Simulation summary

(101)-oriented alpha-cristobalite SiO₂ with 4.9 Q3 Si-OH surface sites per nm², band of the N-C stretch of CH3 bonded to N (mixed with the C-C stretch of CH3 bonded to C; one mode per cell) at the reacting site before the step O-Hf(NEtMe)(OH)2* + H2O → O-Hf(OH)3* + HNEtMe (earlier: Hf(NEtMe)4 binds at O-H and loses NEtMe as HNEtMe, then H2O replaces the grafted group's NEtMe with OH, releasing HNEtMe (twice)), in-plane cell area of 1.6 nm² by DFT (PBEsol) (remark: not checked against measurements; rough, from few k-points) -> in-plane infrared intensity Ix + Iy per cell 8.6 km/mol
amorphous InGaZnO4 (cooled at 3 K/ps), Zn atom (bonded to 4 O; 3.84 Å from the defect) at an O vacancy with one H 2.2 Å away (charge -1; as H on metal; the missing O was bonded to 2 Ga and 1 Zn; the metals nearest to the vacant site are Ga at 1.6 Å, Ga at 1.6 Å, Zn at 2.1 Å, Ga at 3.2 Å and Zn at 3.4 Å) by r2SCAN meta-GGA (remark: such values missed their lab check; a learned potential made the glass; metals trap two of the electrons, and in HSE06 such forms are almost never as stable as charge +1) -> QCC C_Q for Zn-67 -22.2 MHz, electric-field-gradient (EFG) asymmetry η 0.12
bare monoclinic HfO2(001), N atom (bonded to H and 2 C, and to Hf of the surface) of intact adsorbed HNMe2, coverage 0.95 per nm² by PBEsol ΔSCF on r²SCAN+rVV10 geometries (remark: its lab check passed, but had no case like this; the surface is metastable, as it has a lower form) -> N 1s core-level binding energy (CLBE, from the surface's pre-adsorption vacuum level, aligned to one measured peak) 405.91 eV
amorphous In-Ga-Zn oxide (In:Ga:Zn = 3:2:1), O atom (bonded to 3 In and 1 Zn; 2.55 Å from the defect) at an O vacancy holding two H (charge 0; as two H on metals; the missing O was bonded to 2 In and 1 Ga; nearest metals Ga at 2.0 Å, In at 2.0 Å, In at 2.2 Å, Ga at 3.2 Å and Ga at 3.4 Å) by r2SCAN meta-GGA (remark: such values missed their lab check; a learned potential made the glass; the sign means little, as η is near 1) -> ¹⁷O quadrupole coupling C_Q (eQV_zz/h) 1.37 MHz, electric-field-gradient (EFG) asymmetry η 0.93
rearranged bare (0001)-oriented beta-Si₃N₄ surface after adsorbing 9.3 × 10¹⁴ H atoms/cm², surface area of 1.50 nm² per cell by HSE06//r²SCAN+rVV10 (remark: a rebuilt layer, which a real surface needn't reach) -> highest occupied state of the slab's upper half relative to the vacuum level -5.93 eV, vacuum-referenced CBM projected on the upper half of the slab -1.75 eV
reaction SiF₃-OSi(OH)₃ + CH3COOH (aq, Si-O cleavage, SiO₂ cluster model), extra explicit waters: 3, etchant: 1 M, mechanism: associative by LC-ωPBE-D3(BJ)/SMD//B3LYP-D4 (remark: this method missed its lab check) -> ΔG(separated reactants → product complex) at 25 °C 30.7 kJ/mol
(CH₃)₂NNH₂ adsorbed on the (0001) face of ruthenium already covered with 1.9 cyclopentadienyl ligands per square nanometer, in-plane cell area 1.59 nm² by r²SCAN+rVV10//rev-vdW-DF2 (remark: the same calculation in rev-vdW-DF2 missed its lab check on clean surfaces) -> surface binding energy of the adsorbate, Eb (negative if bound) -1.53 eV
interstitial boron impurity just beneath the (100) face of rhodium, B: 1.7 at./nm², strongest-binding site 2.15–4.3 Å deep by rev-vdW-DF2 -> greatest distance moved by a host atom 0.21 Å, elastic energy of the host crystal 0.81 eV
fluorinated α-Al₂O₃ (0001) surface with an F coverage of 10.2 nm⁻², ligand transfer F* + HI → I* + HF, which hands I to a top Al atom (originally bonded to 2 O and 2 F), surface area of 1.37 nm² per cell by r²SCAN+rVV10 (remark: the starting site has a lower form) -> new iodine–aluminum bond length in the product 2.43 Å
wurtzite AlN in P63mc, B on Al's site next to Si on Al's site, charge -1 by r2SCAN meta-GGA -> net Bader charge of one nitrogen atom located 1.5 Å from the centre of the defect -2.31 e, net Bader charge of one nitrogen atom located 2.0 Å from the centre of the defect -2.33 e, net Bader charge of one nitrogen atom located 2.1 Å from the centre of the defect -2.33 e, net Bader charge of one aluminum atom located 2.5 Å from the centre of the defect 2.39 e, N Bader charge averaged over 2 atoms located 2.5 Å from the center of the defect -2.39 e, net Bader charge of one nitrogen atom located 2.9 Å from the centre of the defect -2.33 e
isolated W adatom on Mo(110) with 25% Ir in the top layer by RPBE (remark: not checked against measurements; the added element's arrangement is assumed) -> Ed (hopping, easiest direction) 1.266 eV, E_exch, barrier for swapping with a top-layer atom 1.536 eV
nitrogen-vacancy–fluorine complex near the interface of Al₂O₃-capped GaN(0001), in the GaN, 0.9 Å away from interface 2 with Al₂O₃, nitrogen face (0001̄) by HSE06 hybrid DFT (remark: one site in one model; a lower state of another sort isn't counted; not checked against measurements) -> F BE w.r.t. isolated atom (Fermi level at GaN VB maximum, positive = bound) 5.40 eV
amorphous In-Ga-Zn oxide (In:Ga:Zn = 1:2:1), 12 O atoms (those within 4 Å of the defect) at an O vacancy holding one H (charge +1; as H on metal; the missing O was bonded to 2 In and 1 Ga; nearest metals Ga at 1.9 Å, In at 2.3 Å, In at 2.3 Å, Zn at 3.0 Å and In at 3.7 Å) by r2SCAN meta-GGA (remark: not checked against measurements; a learned potential made the glass; without the cell's charged background, about 0.2 eV higher per unit of positive charge) -> mean initial-state ΔEB(O 1s) relative to the same atoms with no defect 0.16 eV
RuSi in Pm-3m, interstitial Na by PBEsol on r²SCAN geometries (remark: not checked against measurements; it pushes an atom of Si off its site) -> dissolution energy of Na, referenced to bulk Na 7.83 eV
clean GaAs(001)-c(4×4)α surface, reaction Sb(CH3)3(g) → Sb(CH3)2* + CH3* (dissociative adsorption; Sb(CH3)2 goes to the Ga atom and CH3 to the As atom) at the two atoms of one dimer (bare Ga and bare As), mid-block dimer, 1.28 nm² periodic cell by rev-vdW-DF2//r²SCAN+rVV10 (remark: not checked against measurements) -> adsorption energy of the reactant before it reacts (negative values mean binding) -0.96 eV, reaction energy from separated reactants to product -0.94 eV
diamond cubic Si in Fd-3m, Ge on Si's site next to S on Si's site, net spin 1 μB at charge +1 and 0 μB at charge 0 by HISS (remark: this method missed its lab check) -> (1+/0) charge transition level above the VBM 1.30 eV, donor ionization energy (1+/0) 0.11 eV
InAl3P4 in P-43m, Ni on Al's site, an ordered alloy by DD-RSH-CAM (remark: less sure for a partly filled d or f shell; this method missed its lab check) -> acceptor ionization energy (0/1−) 0.38 eV, (0/1−) charge transition level below the CBM 2.17 eV
wurtzite beryllium monoxide in P6₃mc, Bi replacing Be by DD-RSH-CAM (remark: spin-orbit coupling matters here, and is left out; an unsure finite-size correction; the host's gap may be too wide) -> (3−/5−) charge transition level above the VBM 10.47 eV, (3−/5−) charge transition level below the CBM 1.20 eV
4H-SiC in P63mc, C on Si's site next to C on Si's site, 4H polytype, charge +1, spin 1/2, on the quasi-cubic site of Si and the quasi-cubic site of Si, about C1 symmetry, nucleus: C with 1 C at 1.66 Å and 3 Si at 1.92 to 1.94 Å, 2.51 Å from the atom with the most spin by PBEsol on HSE06 geometries -> ¹³C Fermi contact term a 45.6 MHz, ¹³C anisotropic hyperfine parameter b (A∥ = a + 2b) 6.10 MHz, integrated spin magnetization in the atom's Voronoi volume 0.059 electrons
non-crystalline In–Ga–Zn oxide with [In]:[Ga]:[Zn] = 5:1:6, O atom (neighbours Zn at 2.19 Å (which has 6 O), In at 2.19 Å (6 O), In at 2.22 Å (6 O), In at 2.27 Å (6 O)), quenched sample no. 7, free of defects, convolved with a 1 eV broadening function, energies calibrated on the observed peak of ZnO by r²SCAN with a full core hole (remark: not checked against measurements; a learned potential made the glass) -> O K-edge absorption cross section at the 1st of 2 peaks 1.03 Mb, σ_peak (O K-edge, 2nd of 2 peaks) 0.84 Mb
Al(111) with no preadsorbed species, band of the antisymmetric C-H stretch of CH3 bonded to Al (2 modes per cell) at the reacting site after the step SiMe3* → SiMe2* + Me* (earlier: SiMe3(NMe2) dissociates at its bond to NMe2), in-plane cell area of 1.1 nm² by DFT (PBEsol) (remark: such values missed their lab check in r2SCAN+rVV10; the product may have lower forms) -> harmonic band position averaged over modes with intensities as weights 3013 cm^-1
a-InZnO (In:Zn = 2:1), Zn atom (bonded to 5 O; 3.44 Å from the defect) at an O vacancy with one H 3.8 Å away (charge -1; as H on metal; the missing O was bonded to 3 In and 1 Zn; the metals nearest to the vacant site are Zn at 1.8 Å, In at 1.8 Å, In at 2.2 Å, Zn at 2.9 Å and In at 3.2 Å) by r2SCAN meta-GGA (remark: not checked against measurements; a learned potential made the glass; it may ionize in a larger cell; metals trap two of the electrons, and in HSE06 such forms are almost never as stable as charge +1; without the cell's charged background, about 0.2 eV higher per unit of positive charge; with the core hole its sign may differ) -> initial-state Zn 1s binding energy relative to the average for zinc in the defect-free film 0.03 eV, initial-state Zn 1s core-level shift (CLS) from the same atom's binding energy in the pristine structure 0.25 eV
N on O's site near the interface of monoclinic HfO2(001) on amorphous SiO2, 0.5 Å deep, m-HfO₂ side of interface 2, 2×Hf + 1×Si coordinated site by r2SCAN meta-GGA (remark: one site in one model; involves a charge at which the stack's own anions bond to each other; the same calculation in HSE06 missed its lab check) -> effective correlation energy U_eff at charge state +1 -0.19 eV, effective correlation energy U_eff at charge state 0 1.35 eV
molybdenite (moly disulfide) in P6₃/mmc, Cl–N defect pair (Cl_S–N_S), 2H polytype, at the measured lattice, charge -1, Cs symmetry, local vibrational mode: the 2nd highest of 4 by r2SCAN meta-GGA -> harmonic wavenumber ν̃ 580 cm^-1, harmonic vibrational frequency with the defect's ¹⁴N replaced by ¹⁵N 562 cm^-1